an O vacancy with added N near the interface of amorphous Al2O3 on amorphous SiO2 (1.2 Å into the amorphous Al2O3 from interface 1) was studied in HISS (remark: one site in one model; shallow levels aren't counted; includes a wider rearrangement of the stack), where its stable charge with the Fermi level at the VBM of amorphous Al2O3 equals 3 e and its stable charge with the Fermi level at the CBM of amorphous Al2O3 equals -1 e.